Computed values

| Crystal | System | Theory | Remark | Result |
|---|---|---|---|---|
| NH₃ + I → NH₂ + HI reaction with all species adsorbed on Al/Co-terminated CoAl(110) | - | rev-vdW-DF2 | - | dTS(N-H), breaking bond 1.86 angstrom; dTS(H-I), forming bond 1.73 angstrom; magnitude of the imaginary frequency at the transition state in the rigid-slab approximation 207 cm⁻¹; net Bader charge on the adsorbate in the activated complex -0.57 e; ZPVE correction to the forward barrier height -0.19 eV |
| wurtzite Al₀.₇₅Sc₀.₂₅N with oxygen substituted on 12.5% of anion sites and a compensating cation-vacancy concentration of 4.17% of cation sites | zero stress, single Al₃₄Sc₁₂N₄₂O₆ SQS, monodomain state | HSE06 hybrid DFT | not checked against measurements | second-order elastic constant C11 308 GPa; second-order elastic constant C12 140 GPa; second-order elastic constant C13 117 GPa; second-order elastic constant C33 236 GPa; second-order elastic constant C44 101 GPa |
| SiH₂I* → SiH₂* + I* on the Si-terminated TaSi₂(10-12) surface | - | harmonic transition-state theory on optB88-vdW//rev-vdW-DF2 | the same calculation in rev-vdW-DF2 missed its lab check on barriers | 200 °C forward rate constant, log10(k/s⁻¹) 9.3; 300 °C forward rate constant, log10(k/s⁻¹) 9.9; 400 °C forward rate constant, log10(k/s⁻¹) 10.3 |
| amorphous Al₂O₃ surface with an OH density of 7.2 nm⁻² | reaction C4H11O3Si* + H* → C4H10 + H2O3Si* at a full inhibitor layer of butyltrihydroxysilane (bound by Si(nBu)(OH)3 + OH* → SiC4H11O3* + H2O; 3.6 per nm²), 1.11 nm² periodic slab model | transition-state theory on r2SCAN+rVV10 | this method missed its lab check on layers' densities and losses; a higher saddle may lie on the way; one patch of a glass that a learned potential made; the slab has a lower form | log10 of the net rate per site in s⁻¹ at 150 °C, ignoring competing reactions -9.5; log10 of the net rate per site in s⁻¹ at 250 °C, ignoring competing reactions -5.3; log10 of the net rate per site in s⁻¹ at 350 °C, ignoring competing reactions -2.4; log10 of the net rate per site in s⁻¹ at 450 °C, ignoring competing reactions -0.3 |